First-principles data

r²SCAN+D3(BJ) predicts that Zn-site B in ZnCs₃H₅ in No. 140 (1 in 4) has a substitution energy of 0.8 eV. DFT-PBEsol gives a neutral Ag vacancy (11-fold site) in TiAg2Cu3Al4 in Cm (30-atom cell) a density of states within about 0.4 eV of the Fermi level of 0.535 states/eV per atom.